compound	case	functional	remark	result
freestanding (100)-oriented antipolar Pbca Hf0.5Zr0.5O2 thin film with a thickness of 6 cation layers	indexed on a 10.0 × 5.2 × 5.1 Å cell, Hf and Zr in alternate planes, with 1 HCl taken up on each face per 27 Å² cell	r²SCAN+rVV10	not checked against measurements; sensitive to the arrangement of H; the k-mesh can miss a band edge	E_vac − E_VBM averaged over both surfaces 7.69 eV; EA (average of both surfaces) 3.74 eV; calculated electronic band gap (counting any surface states) 3.95 eV
vacuum-separated HfO2 (010) slab containing 6 cation planes and constructed from the non-centrosymmetric orthorhombic structure (space group Pca2_1)	polar axis c, 2×1 cell, bare, doped with 2 N for O and 1 O vacancy per 53 Å² cell, dopants in the second cation layer at the face with the higher vacuum level before doping	one-shot HSE06 on r²SCAN+rVV10 orbitals and geometries	not checked against measurements; the k-mesh can miss a band edge	ionization potential, face with the higher vacuum level before doping 8.49 eV; ionization energy of the face with the lower pre-doping vacuum level 8.81 eV; electron affinity at the face with the higher vacuum level before doping 3.44 eV; EA of the face with the lower vacuum level before doping 3.76 eV; calculated electronic band gap (counting any surface states) 5.05 eV